DFT results

ScCu4Cd (F-43m), cell parameters taken from ScCu4In by PET-OMAD-S (machine-learned potential) → lowest zone-center optical phonon frequency (negative if imaginary) 103.5 cm^-1
SrYAgSe3 (Cmcm) by DFT (PBEsol) → lowest zone-center optical phonon frequency (negative if imaginary) 40.12 cm^-1, ⟨ε∞⟩ 7.824, zero-frequency electronic refractive index (directional average) 2.797
Ca2AlTaO6 (Fm-3m) by hybrid DFT (HSE06) → lowest zone-center optical phonon frequency (negative if imaginary) -188.8 cm^-1
TaW4 (R-3m), +2% biaxial strain parallel to (11-20), zero out-of-plane strain by DFT (PBEsol) → lowest zone-center optical phonon frequency (negative if imaginary) 152.7 cm^-1
Be4ZnSe5 (R3m) by PET-OMat-S (machine-learned potential) → lowest zone-center optical phonon frequency (negative if imaginary) 50.10 cm^-1, average lattice thermal conductivity at room temperature 26.60 W/(m K), basal-plane (⊥ c) lattice thermal conductivity at room temperature 33.40 W/(m K), κL along the c axis at room temperature 13.00 W/(m K), orientation-averaged phonon thermal conductivity at room temperature for isotopically pure material 33.26 W/(m K)
CMn2 (P-3m1), cell parameters taken from CV2 by MACE-MPA-0 (machine-learned potential) → lowest zone-center optical phonon frequency (negative if imaginary) 168.3 cm^-1
1T-palladium diselenide, at p = 4 GPa by HSE06+D3(BJ) → lowest zone-center optical phonon frequency (negative if imaginary) 115.2 cm^-1
Y2In3Ga3N8 (P3m1) by DFT (r2SCAN) → lowest zone-center optical phonon frequency (negative if imaginary) 29.77 cm^-1